Relaxed structures from a DFT study of the reaction Al-O-H* + AlMe3 → Al-O-AlMe2* + CH4 (next cycle's ligand exchange; following O-H* + AlMe3 → O-AlMe2* + CH4 and then O-AlMe2* + H2O → O-AlMe(OH)* + CH4 and then O-AlMe(OH)* + H2O → O-Al(OH)2* + CH4; the grafted Al is bonded to one O and one OH of the surface) on α-cristobalite SiO2(101) with 4.9 single silanols per nm²

They can include metastable forms, forms that only their symmetry keeps from distorting, and reference structures, such as a clean host or a free molecule. Many lattices were held, and may come from another functional. Learned potentials proposed many of the starting structures, and made any amorphous part.

A slab (1 Al, 17 H, 66 O and 32 Si atoms), relaxed in r2SCAN+rVV10 with the first 40 atoms held:
116
Lattice="12.8567 0 0 -2.0524 12.6918 0 0 0 27.5" pbc="T T F"
H 7.08 2.814 6
H 3.353 5.987 6
H -0.375 9.16 6
H 8.755 12.333 6
H 1.73 0.184 6.474
H 10.859 3.357 6.474
H 7.132 6.53 6.474
H 3.405 9.703 6.474
O 5.86 1.102 7.332
O 2.133 4.275 7.332
O 11.262 7.448 7.332
O 7.535 10.621 7.332
Si 6.589 2.542 7.355
Si 2.862 5.715 7.355
Si -0.866 8.888 7.355
Si 8.264 12.061 7.355
Si 2.254 0.294 7.843
O 9.266 0.518 7.774
Si 11.383 3.467 7.843
O 5.539 3.691 7.774
Si 7.656 6.64 7.843
O 1.812 6.864 7.774
Si 3.929 9.813 7.843
O 10.942 10.037 7.774
O 0 2.816 7.898
O 9.129 5.989 7.898
O 5.402 9.162 7.898
O 1.675 12.335 7.898
Si 5.232 0.017 8.345
O 2.383 1.84 8.29
Si 1.505 3.19 8.345
O 11.512 5.013 8.29
Si 10.634 6.363 8.345
O 7.785 8.186 8.29
Si 6.907 9.536 8.345
O 4.058 11.358 8.29
O 7.806 2.577 8.414
O 4.078 5.75 8.414
O 0.351 8.923 8.414
O 9.48 12.096 8.414
Si 1.649 8.063 8.846
Si 9.106 1.719 8.857
O 10.408 2.675 8.864
Si 5.379 4.894 8.856
O 6.68 5.851 8.866
O 2.955 9.016 8.87
Si 10.781 11.238 8.856
O -0.774 12.194 8.866
O 5.229 0.696 9.804
O 1.544 3.825 9.829
O 10.664 7.014 9.82
O 6.915 10.155 9.833
O 1.436 7.444 10.325
O 8.925 1.157 10.362
O 5.189 4.351 10.368
O 10.591 10.666 10.357
O 0.081 2.164 11.238
O 9.175 5.365 11.217
O 1.744 11.716 11.214
Si 4.567 0.451 11.251
Si 0.872 3.577 11.271
Si 9.976 6.773 11.253
O 5.439 8.574 11.341
Si 6.256 9.981 11.291
O 3.547 1.648 11.62
O -0.149 4.793 11.585
O 8.967 7.987 11.584
O 5.275 11.222 11.584
Si 9.395 1.387 11.898
Si 5.65 4.559 11.908
Si 1.899 7.684 11.852
Si 11.078 10.871 11.893
O 3.366 7.061 12.127
O -0.302 10.269 12.124
O 10.866 0.779 12.158
O 7.126 3.962 12.162
O 2.053 9.252 12.175
O 5.758 0.51 12.34
O 9.51 2.96 12.258
O 5.757 6.13 12.307
O -1.679 12.436 12.277
Si 12.419 1.134 12.387
O 2.007 3.598 12.424
Si 8.676 4.334 12.372
O 11.129 6.765 12.39
Si 4.891 7.485 12.402
O 7.435 9.984 12.399
Si 1.254 10.656 12.351
Si -0.401 5.904 12.735
Si 8.744 9.099 12.745
Si 3.341 2.751 12.796
O 0.853 6.929 12.834
O 10.031 10.076 12.844
Si 5.015 12.325 12.754
O 8.344 0.625 12.859
O 4.604 3.768 12.851
O -0.192 1.831 13.842
O 8.918 5.041 13.826
O 1.616 11.246 13.785
O 4.995 8.137 13.922
O 4.635 11.609 14.13
H 0.71 1.758 14.19
O 3.012 2.075 14.229
H 9.828 4.997 14.157
O -0.733 5.169 14.152
H 8.686 7.441 14.25
H 5.904 8.3 14.219
O 8.386 8.354 14.15
H -0.398 4.271 14.267
H 3.594 1.445 14.695
Al 3.02 11.508 14.753
H 3.938 9.215 14.863
O 3.29 9.741 15.408
H 2.503 9.191 15.512
O 4.607 0.082 15.819
H 5.249 0.521 16.379

A slab (2 Al, 2 C, 22 H, 66 O and 32 Si atoms), relaxed in r2SCAN+rVV10 with the first 40 atoms held:
124
Lattice="12.8567 0 0 -2.0524 12.6918 0 0 0 27.5" pbc="T T F"
H 7.08 2.814 6
H 3.353 5.987 6
H -0.375 9.16 6
H 8.755 12.333 6
H 1.73 0.184 6.474
H 10.859 3.357 6.474
H 7.132 6.53 6.474
H 3.405 9.703 6.474
O 5.86 1.102 7.332
O 2.133 4.275 7.332
O 11.262 7.448 7.332
O 7.535 10.621 7.332
Si 6.589 2.542 7.355
Si 2.862 5.715 7.355
Si -0.866 8.888 7.355
Si 8.264 12.061 7.355
Si 2.254 0.294 7.843
O 9.266 0.518 7.774
Si 11.383 3.467 7.843
O 5.539 3.691 7.774
Si 7.656 6.64 7.843
O 1.812 6.864 7.774
Si 3.929 9.813 7.843
O 10.942 10.037 7.774
O 0 2.816 7.898
O 9.129 5.989 7.898
O 5.402 9.162 7.898
O 1.675 12.335 7.898
Si 5.232 0.017 8.345
O 2.383 1.84 8.29
Si 1.505 3.19 8.345
O 11.512 5.013 8.29
Si 10.634 6.363 8.345
O 7.785 8.186 8.29
Si 6.907 9.536 8.345
O 4.058 11.358 8.29
O 7.806 2.577 8.414
O 4.078 5.75 8.414
O 0.351 8.923 8.414
O 9.48 12.096 8.414
Si 5.375 4.898 8.846
Si 1.647 8.061 8.848
Si 9.105 1.72 8.851
O 10.408 2.675 8.867
O 6.685 5.843 8.867
O 2.953 9.016 8.866
Si 10.784 11.239 8.856
O -0.775 12.2 8.863
O 5.251 0.691 9.812
O 1.563 3.811 9.836
O 10.625 6.962 9.847
O 6.955 10.149 9.835
O 5.139 4.354 10.345
O 1.424 7.433 10.317
O 8.913 1.141 10.35
O 10.622 10.671 10.358
O 0.067 2.185 11.247
O 1.801 11.651 11.171
Si 4.597 0.384 11.252
Si 0.901 3.571 11.282
Si 10.04 6.77 11.34
O 5.557 8.463 11.301
Si 6.333 9.877 11.294
O 9.27 5.351 11.438
O -0.078 4.801 11.626
O 5.29 11.083 11.605
O 3.577 1.564 11.67
O 9.033 7.984 11.683
Si 1.987 7.648 11.819
Si 9.443 1.33 11.869
O 7.15 3.838 11.947
Si 5.696 4.529 11.852
Si -1.701 10.88 11.88
O 3.452 6.986 11.968
O 10.909 0.698 12.067
O 2.149 9.214 12.135
O -0.235 10.246 12.089
O 5.802 0.421 12.344
O 9.527 2.88 12.303
O 5.835 6.066 12.33
Si 1.328 10.599 12.337
O -1.589 12.452 12.251
Si 12.446 1.105 12.364
O 2.045 3.519 12.436
Si 8.645 4.236 12.422
O 11.258 6.813 12.403
Si 4.947 7.424 12.399
O 7.489 9.948 12.42
Si 5.071 12.269 12.663
O 8.411 0.516 12.831
Si 3.415 2.741 12.763
O 4.666 3.734 12.816
Si -0.299 5.927 12.768
O 0.985 6.905 12.848
Si 8.842 9.133 12.82
O 10.102 10.138 12.85
O 1.693 11.231 13.742
O -0.134 1.707 13.851
O 8.671 4.818 13.936
O 5.076 8.075 13.871
H 12.43 2.606 14.053
O 4.678 11.561 14.122
O -0.528 5.116 14.161
O 3.315 2.091 14.292
O 8.713 8.519 14.308
H 6.639 2.421 14.399
H 4.375 8.553 14.366
H 2.441 1.733 14.515
H 7.978 7.924 14.484
H 5.246 10.854 14.467
H 8.128 4.333 14.575
H 11.688 5.474 14.782
Al 2.926 11.349 14.953
H 6.007 3.84 15.267
C 6.218 2.767 15.351
O 3.471 9.766 15.468
O 4.793 0.044 15.872
Al 4.602 1.746 15.884
H 6.986 2.629 16.124
H 3.154 9.34 16.264
H 3.237 3.535 17.168
H 2.442 1.963 17.277
C 3.421 2.459 17.271
H 3.842 2.304 18.271

A slab (2 Al, 2 C, 22 H, 66 O and 32 Si atoms), relaxed in r2SCAN+rVV10 with the first 40 atoms held:
124
Lattice="12.8567 0 0 -2.0524 12.6918 0 0 0 27.5" pbc="T T F"
H 7.08 2.814 6
H 3.353 5.987 6
H -0.375 9.16 6
H 8.755 12.333 6
H 1.73 0.184 6.474
H 10.859 3.357 6.474
H 7.132 6.53 6.474
H 3.405 9.703 6.474
O 5.86 1.102 7.332
O 2.133 4.275 7.332
O 11.262 7.448 7.332
O 7.535 10.621 7.332
Si 6.589 2.542 7.355
Si 2.862 5.715 7.355
Si -0.866 8.888 7.355
Si 8.264 12.061 7.355
Si 2.254 0.294 7.843
O 9.266 0.518 7.774
Si 11.383 3.467 7.843
O 5.539 3.691 7.774
Si 7.656 6.64 7.843
O 1.812 6.864 7.774
Si 3.929 9.813 7.843
O 10.942 10.037 7.774
O 0 2.816 7.898
O 9.129 5.989 7.898
O 5.402 9.162 7.898
O 1.675 12.335 7.898
Si 5.232 0.017 8.345
O 2.383 1.84 8.29
Si 1.505 3.19 8.345
O 11.512 5.013 8.29
Si 10.634 6.363 8.345
O 7.785 8.186 8.29
Si 6.907 9.536 8.345
O 4.058 11.358 8.29
O 7.806 2.577 8.414
O 4.078 5.75 8.414
O 0.351 8.923 8.414
O 9.48 12.096 8.414
Si 1.647 8.06 8.85
Si 9.107 1.722 8.853
O 10.41 2.674 8.866
Si 5.379 4.898 8.853
O 6.684 5.849 8.864
O 2.952 9.016 8.866
Si 10.781 11.237 8.858
O -0.776 12.197 8.865
O 5.23 0.687 9.814
O 1.543 3.806 9.838
O 10.663 7.004 9.821
O 6.925 10.155 9.836
O 1.43 7.421 10.315
O 8.919 1.167 10.363
O 5.184 4.371 10.366
O 10.596 10.665 10.358
Si 4.543 0.417 11.247
O 1.727 11.691 11.187
O 0.034 2.194 11.269
Si 0.857 3.59 11.278
O 9.178 5.378 11.257
Si 9.991 6.78 11.264
O 5.458 8.52 11.301
Si 6.268 9.917 11.285
O 3.541 1.623 11.636
O -0.131 4.825 11.584
O 8.989 8.006 11.578
O 5.266 11.153 11.599
Si 1.927 7.66 11.837
Si 9.41 1.388 11.892
Si 5.673 4.582 11.897
Si 11.097 10.864 11.891
O 10.865 0.75 12.145
O 7.136 3.938 12.103
O 3.391 7.017 12.066
O 2.084 9.234 12.114
O -0.291 10.25 12.116
O 5.738 0.458 12.349
O 9.512 2.948 12.294
O 5.789 6.133 12.345
Si 1.273 10.619 12.343
O -1.667 12.435 12.265
Si 12.42 1.119 12.395
O 1.996 3.563 12.435
Si 8.676 4.327 12.391
O 11.148 6.779 12.391
Si 4.894 7.484 12.429
O 7.427 9.955 12.415
Si 5.021 12.33 12.666
O 8.348 0.595 12.836
Si 3.368 2.778 12.756
O 4.61 3.783 12.819
Si -0.381 5.925 12.754
O 0.889 6.922 12.837
Si 8.766 9.099 12.756
O 10.04 10.086 12.846
O 1.652 11.23 13.751
O -0.089 1.705 13.875
O 8.994 4.941 13.864
O 5.082 8.171 13.883
H -0.352 2.607 14.096
H 8.683 5.832 14.071
O 4.629 11.61 14.12
O -0.619 5.145 14.162
O 8.529 8.31 14.162
O 3.236 2.092 14.264
H 4.375 8.626 14.401
H 2.343 1.767 14.467
H 6.54 2.425 14.472
H 11.318 5.135 14.459
H 7.625 8.337 14.497
H 5.199 10.907 14.465
Al 2.878 11.364 14.964
H 5.89 3.838 15.3
C 6.075 2.763 15.406
O 3.465 9.784 15.458
O 4.702 0.032 15.907
Al 4.478 1.735 15.912
H 6.838 2.651 16.187
H 3.162 9.355 16.259
H 2.22 1.961 17.158
H 3.098 3.489 17.232
C 3.221 2.401 17.257
H 3.56 2.143 18.267

A slab (2 Al, 2 C, 22 H, 66 O and 32 Si atoms), relaxed in r2SCAN+rVV10 with the first 40 atoms held:
124
Lattice="12.8567 0 0 -2.0524 12.6918 0 0 0 27.5" pbc="T T F"
H 7.08 2.814 6
H 3.353 5.987 6
H -0.375 9.16 6
H 8.755 12.333 6
H 1.73 0.184 6.474
H 10.859 3.357 6.474
H 7.132 6.53 6.474
H 3.405 9.703 6.474
O 5.86 1.102 7.332
O 2.133 4.275 7.332
O 11.262 7.448 7.332
O 7.535 10.621 7.332
Si 6.589 2.542 7.355
Si 2.862 5.715 7.355
Si -0.866 8.888 7.355
Si 8.264 12.061 7.355
Si 2.254 0.294 7.843
O 9.266 0.518 7.774
Si 11.383 3.467 7.843
O 5.539 3.691 7.774
Si 7.656 6.64 7.843
O 1.812 6.864 7.774
Si 3.929 9.813 7.843
O 10.942 10.037 7.774
O 0 2.816 7.898
O 9.129 5.989 7.898
O 5.402 9.162 7.898
O 1.675 12.335 7.898
Si 5.232 0.017 8.345
O 2.383 1.84 8.29
Si 1.505 3.19 8.345
O 11.512 5.013 8.29
Si 10.634 6.363 8.345
O 7.785 8.186 8.29
Si 6.907 9.536 8.345
O 4.058 11.358 8.29
O 7.806 2.577 8.414
O 4.078 5.75 8.414
O 0.351 8.923 8.414
O 9.48 12.096 8.414
Si 1.647 8.062 8.844
Si 9.106 1.72 8.852
O 10.41 2.673 8.867
Si 5.378 4.896 8.854
O 6.684 5.847 8.865
O 2.953 9.016 8.867
Si 10.783 11.238 8.854
O -0.776 12.199 8.864
O 5.247 0.694 9.81
O 1.543 3.81 9.839
O 10.653 6.991 9.834
O 6.932 10.147 9.839
O 1.415 7.426 10.309
O 10.61 10.659 10.35
O 8.915 1.146 10.354
O 5.173 4.356 10.361
Si 4.579 0.393 11.244
O 1.777 11.662 11.158
O 0.07 2.155 11.252
Si 0.882 3.554 11.283
O 9.241 5.31 11.268
Si 10.011 6.735 11.292
O 5.509 8.477 11.303
Si 6.313 9.877 11.302
O -0.126 4.764 11.634
O 5.29 11.094 11.642
O 3.56 1.579 11.651
O 9.002 7.939 11.66
Si 1.965 7.656 11.811
Si 9.434 1.343 11.877
Si 5.689 4.544 11.887
Si -1.717 10.847 11.873
O 3.416 6.98 11.993
O 10.894 0.699 12.094
O 7.149 3.883 12.051
O 2.141 9.221 12.114
O -0.245 10.225 12.073
O 5.777 0.429 12.339
O 9.54 2.899 12.287
O 5.804 6.087 12.346
Si 1.313 10.602 12.319
O -1.612 12.416 12.258
Si 12.441 1.079 12.371
O 2.028 3.532 12.431
Si 8.677 4.269 12.382
O 11.186 6.722 12.408
Si 4.911 7.44 12.412
O 7.481 9.914 12.417
Si 5.05 12.292 12.681
O 8.388 0.546 12.837
Si 3.394 2.741 12.761
O 4.642 3.737 12.825
Si -0.32 5.912 12.756
O 0.93 6.932 12.829
Si 8.827 9.084 12.804
O 10.095 10.08 12.833
O 1.672 11.229 13.725
O -0.107 1.674 13.857
O 8.767 4.926 13.859
O 5.038 8.098 13.878
H 12.425 2.554 14.082
O -0.514 5.132 14.18
H 9.636 5.106 14.231
O 4.638 11.613 14.151
O 3.244 2.063 14.271
O 8.707 8.455 14.287
H 4.344 8.592 14.372
H 2.351 1.727 14.458
H 6.523 2.354 14.51
H 7.976 7.853 14.459
H 5.212 10.924 14.52
H -0.175 5.551 14.975
Al 2.873 11.35 14.965
H 5.942 3.775 15.368
C 6.077 2.691 15.454
O 3.439 9.763 15.451
Al 4.453 1.699 15.934
O 2.605 12.685 15.934
H 6.841 2.53 16.226
H 3.169 9.349 16.271
H 2.99 3.472 17.133
H 2.189 1.898 17.177
C 3.166 2.395 17.242
H 3.514 2.237 18.269

A slab (2 Al, 2 C, 22 H, 66 O and 32 Si atoms), relaxed in r2SCAN+rVV10 with the first 40 atoms held:
124
Lattice="12.8567 0 0 -2.0524 12.6918 0 0 0 27.5" pbc="T T F"
H 7.08 2.814 6
H 3.353 5.987 6
H -0.375 9.16 6
H 8.755 12.333 6
H 1.73 0.184 6.474
H 10.859 3.357 6.474
H 7.132 6.53 6.474
H 3.405 9.703 6.474
O 5.86 1.102 7.332
O 2.133 4.275 7.332
O 11.262 7.448 7.332
O 7.535 10.621 7.332
Si 6.589 2.542 7.355
Si 2.862 5.715 7.355
Si -0.866 8.888 7.355
Si 8.264 12.061 7.355
Si 2.254 0.294 7.843
O 9.266 0.518 7.774
Si 11.383 3.467 7.843
O 5.539 3.691 7.774
Si 7.656 6.64 7.843
O 1.812 6.864 7.774
Si 3.929 9.813 7.843
O 10.942 10.037 7.774
O 0 2.816 7.898
O 9.129 5.989 7.898
O 5.402 9.162 7.898
O 1.675 12.335 7.898
Si 5.232 0.017 8.345
O 2.383 1.84 8.29
Si 1.505 3.19 8.345
O 11.512 5.013 8.29
Si 10.634 6.363 8.345
O 7.785 8.186 8.29
Si 6.907 9.536 8.345
O 4.058 11.358 8.29
O 7.806 2.577 8.414
O 4.078 5.75 8.414
O 0.351 8.923 8.414
O 9.48 12.096 8.414
Si 1.645 8.063 8.85
Si 9.101 1.719 8.851
O 10.411 2.666 8.869
Si 5.38 4.898 8.857
O 6.685 5.847 8.865
O 2.954 9.014 8.868
Si 10.782 11.239 8.853
O -0.775 12.198 8.866
O 5.274 0.683 9.809
O 10.651 7 9.827
O 6.95 10.145 9.838
O 1.552 3.773 9.858
O 8.865 1.143 10.345
O 1.396 7.463 10.326
O 5.187 4.38 10.376
O 10.597 10.675 10.354
O 1.786 11.622 11.125
Si 4.589 0.353 11.223
O 9.289 5.27 11.249
O 0.068 2.139 11.288
Si 0.905 3.525 11.315
Si 10.02 6.717 11.283
O 5.529 8.435 11.259
Si 6.319 9.844 11.289
O 3.559 1.539 11.602
O 5.276 11.046 11.619
O -0.073 4.755 11.663
O 8.977 7.892 11.655
Si 1.929 7.659 11.841
Si 9.388 1.311 11.867
Si 5.685 4.564 11.911
Si -1.753 10.846 11.884
O 10.848 0.647 12.023
O 3.392 6.997 11.983
O 7.159 3.943 12.09
O -0.272 10.247 12.079
O 2.098 9.22 12.202
O 5.767 0.382 12.341
O 9.5 2.855 12.308
Si 1.285 10.616 12.321
O -1.667 12.407 12.32
Si 12.369 1.07 12.366
Si 8.707 4.267 12.392
O 5.756 6.098 12.412
O 11.203 6.747 12.383
Si 4.882 7.464 12.399
O 7.469 9.875 12.421
O 2.048 3.456 12.472
Si 3.432 2.672 12.747
Si 5.033 12.228 12.674
O 8.365 0.489 12.834
O 4.643 3.715 12.817
Si -0.344 5.897 12.783
Si 8.812 9.034 12.803
O 10.065 10.054 12.827
O 0.92 6.904 12.854
O 1.621 11.345 13.698
O 12.515 1.81 13.813
O 8.877 4.961 13.848
O 4.97 8.254 13.806
H 3.143 0.935 14.139
O 4.613 11.491 14.119
O 3.431 1.866 14.202
H 9.773 5.039 14.203
O -0.696 5.207 14.212
H 6.688 2.245 14.334
O 8.706 8.397 14.28
H -0.278 4.362 14.413
H 8.24 7.561 14.385
H 4.215 8.557 14.356
H 5.101 10.682 14.353
H 12.358 1.29 14.606
Al 2.847 11.342 14.946
C 6.334 2.594 15.311
H 6.276 3.687 15.251
O 3.263 9.72 15.435
O 4.691 0.018 15.888
Al 4.66 1.741 15.88
H 7.132 2.365 16.029
H 2.977 9.342 16.267
H 3.235 3.631 16.895
C 3.503 2.611 17.195
H 2.567 2.061 17.351
H 3.984 2.693 18.176

A slab (2 Al, 2 C, 22 H, 66 O and 32 Si atoms), relaxed in r2SCAN+rVV10 with the first 40 atoms held:
124
Lattice="12.8567 0 0 -2.0524 12.6918 0 0 0 27.5" pbc="T T F"
H 7.08 2.814 6
H 3.353 5.987 6
H -0.375 9.16 6
H 8.755 12.333 6
H 1.73 0.184 6.474
H 10.859 3.357 6.474
H 7.132 6.53 6.474
H 3.405 9.703 6.474
O 5.86 1.102 7.332
O 2.133 4.275 7.332
O 11.262 7.448 7.332
O 7.535 10.621 7.332
Si 6.589 2.542 7.355
Si 2.862 5.715 7.355
Si -0.866 8.888 7.355
Si 8.264 12.061 7.355
Si 2.254 0.294 7.843
O 9.266 0.518 7.774
Si 11.383 3.467 7.843
O 5.539 3.691 7.774
Si 7.656 6.64 7.843
O 1.812 6.864 7.774
Si 3.929 9.813 7.843
O 10.942 10.037 7.774
O 0 2.816 7.898
O 9.129 5.989 7.898
O 5.402 9.162 7.898
O 1.675 12.335 7.898
Si 5.232 0.017 8.345
O 2.383 1.84 8.29
Si 1.505 3.19 8.345
O 11.512 5.013 8.29
Si 10.634 6.363 8.345
O 7.785 8.186 8.29
Si 6.907 9.536 8.345
O 4.058 11.358 8.29
O 7.806 2.577 8.414
O 4.078 5.75 8.414
O 0.351 8.923 8.414
O 9.48 12.096 8.414
Si 9.104 1.718 8.858
O 10.408 2.674 8.865
Si 5.379 4.892 8.852
O 6.679 5.85 8.867
Si 1.65 8.065 8.851
O 2.956 9.018 8.868
Si 10.783 11.239 8.856
O -0.775 12.198 8.865
O 5.26 0.702 9.794
O 1.532 3.826 9.83
O 10.655 7.008 9.822
O 6.886 10.167 9.834
O 5.187 4.31 10.349
O 1.443 7.478 10.343
O 8.917 1.152 10.362
O 10.615 10.673 10.363
Si 4.575 0.458 11.223
O 0.028 2.198 11.241
O 9.146 5.386 11.235
O 1.743 11.729 11.193
Si 0.84 3.601 11.264
Si 9.96 6.788 11.256
Si 6.24 9.992 11.303
O 5.443 8.578 11.355
O 3.53 1.658 11.526
O -0.156 4.83 11.583
O 8.967 8.017 11.578
O 5.246 11.219 11.636
Si 9.367 1.391 11.902
Si 5.639 4.54 11.888
Si 1.909 7.718 11.876
Si 11.084 10.9 11.9
O 3.367 7.079 12.136
O 10.835 0.777 12.18
O 9.5 2.967 12.243
O 7.109 3.94 12.173
O 5.75 6.11 12.242
O 2.056 9.288 12.204
O -0.293 10.328 12.181
O 5.742 0.547 12.329
O -1.689 12.473 12.267
Si 12.383 1.155 12.383
O 1.98 3.592 12.421
Si 8.657 4.336 12.377
O 11.112 6.786 12.395
Si 4.904 7.475 12.415
O 7.44 10.015 12.391
Si 1.272 10.698 12.368
Si 3.324 2.736 12.715
Si -0.409 5.942 12.737
Si 8.745 9.129 12.741
O 4.574 3.756 12.829
O 0.841 6.962 12.835
O 10.031 10.109 12.846
Si 4.975 12.346 12.786
O 8.312 0.644 12.871
O -0.216 1.84 13.848
O 8.902 5.021 13.84
O 1.684 11.366 13.77
O 5.045 8.045 13.936
H 3.342 0.998 14.095
H 0.71 1.828 14.132
O 3.049 1.922 14.112
H 9.821 5.007 14.147
O -0.746 5.193 14.148
H 5.936 8.288 14.223
O 8.402 8.39 14.152
O 4.593 11.682 14.188
H -0.412 4.294 14.255
H 8.696 7.476 14.251
Al 3.083 11.08 14.788
H 3.621 8.879 15.315
O 3.088 9.608 15.65
H -0.719 11.427 15.828
H 0.345 10.039 16.02
O 2.65 12.286 16.148
H 5.411 0.208 16.367
C -0.093 10.89 16.549
H -0.752 10.508 17.334
Al 1.285 12.026 17.257
H 3.152 1.406 18.69
C 3.481 0.376 18.876
H 4.503 0.436 19.262
H 0.794 12.672 19.673
